Computed values

- clean GaAs(001)-c(4×4)α, reaction InCl(g) → InCl* (adsorption of a growth species), 1.28 nm² cell: r²SCAN+rVV10 (remark: not checked against measurements; includes a rearrangement of the surface) adsorption energy (negative if bound) -1.63 eV
- InSb(110) surface without adsorbates, reaction P2(g) → P2* (adsorption of a growth species), 1.80 nm² cell: ωB97M-V//r²SCAN+rVV10 (remark: not checked against measurements) adsorption energy (negative if bound) -0.56 eV
- N(ads) on the Sc-terminated (010) face of ScSi, axes c < a < b, 1.7 N atoms/nm², most stable site: RPBE on rescaled rev-vdW-DF2 geometries (remark: the same calculation in rev-vdW-DF2 missed its lab check on pure metals; run without spin, though it may be magnetic) adsorption energy (N taken from gaseous NH3 minus 3/2 H2, negative if exothermic) 0.34 eV
- one Kr atom on free-standing monolayer h-BN with a 16-atom hole (four rings, fused as in pyrene) whose 10 rim atoms each carry one H, the relaxed defect's two sides differ, and one is called the upper: r²SCAN+rVV10 (remark: r2SCAN+rVV10 missed its lab check on the few such cases measured) adsorption energy (in its physisorption well on the way in from above, negative if bound) -0.148 eV
- atomic C on the Si/Ti-terminated TiSi(210) surface, axes b < c < a, 1.0 C atoms/nm², most stable site: rev-vdW-DF2 (remark: this method missed its lab check on pure metals) adsorption energy (C taken from gaseous CH4 minus 2 H2, negative if exothermic) 2.14 eV
- atomic Cl adsorbed on bare diamond(100), with symmetric dimers (2×1), coverage 0.99 per nm²: ωB97M-V//r²SCAN+rVV10 (remark: the same calculation in r2SCAN+rVV10 missed its lab check) adsorption energy (against half a free Cl2 molecule) -1.91 eV
- one H2S molecule on suspended single-layer hexagonal BN containing an 16-atom vacancy of four rings fused as in pyrene, with 10 edge atoms each passivated by a single H, the relaxed defect's two sides differ, and one is called the upper: r²SCAN+rVV10 (remark: r2SCAN+rVV10 missed its lab check on the few such cases measured) adsorption energy (in its physisorption well on the upper side, negative if bound) -0.310 eV
- chemisorbed B on stepped Ru(10-15), 1.0 B atoms/nm², most stable site: rev-vdW-DF2 (remark: this method missed its lab check on pure metals) adsorption energy (B taken from gaseous BH3 minus 3/2 H2, negative if exothermic) -1.86 eV
- hydrogen-covered InN(000-1), reaction AlCH3(g) → AlCH3* (adsorption of a growth species), H on three top atoms in four, 1.30 nm² cell: rev-vdW-DF2//r²SCAN+rVV10 (remark: not checked against measurements; a bond of the slab itself opens) adsorption energy (negative if bound) -2.52 eV
- silicon atom adsorbed on the (100) surface of tungsten, 1.2 Si atoms/nm², most stable site: RPBE on rescaled rev-vdW-DF2 geometries (remark: the same calculation in rev-vdW-DF2 missed its lab check on pure metals) adsorption energy (Si taken from solid Si, negative if exothermic) -2.12 eV
- InAs(111)B-2×2 free of foreign adsorbates, reaction InCl(g) → InCl* (adsorption of a growth species), 1.92 nm² cell: r²SCAN+rVV10 (remark: not checked against measurements) adsorption energy (negative if bound) -0.84 eV